Simulation summary

| Crystal | Space group | Theory | Volume per atom [A^3/atom] |
|---|---|---|---|
| SrLa₂Ga₂O₇ | I4mm | PBE0 | 12.6 |
| FeCoNi₂Be₆ | P4/mmm | r2SCAN | 8.6 |
| CsOH | Pnma | r²SCAN+rVV10 | 17.8 |
| Cs₂Hg₃Ge₂ | I2₁3 | HSE06+D3 | 36.5 |
| CuCrF₆ | P-1 | HSE06 | 12.9 |
| quaternary Heusler ZrVCrAl | - | r²SCAN+rVV10 | 16.6 |
| SrFe(CN)₄ | C2/m | r2SCAN | 17.7 |
| Ba4Co2Fe2O11 | R-3m | r2SCAN | 14.2 |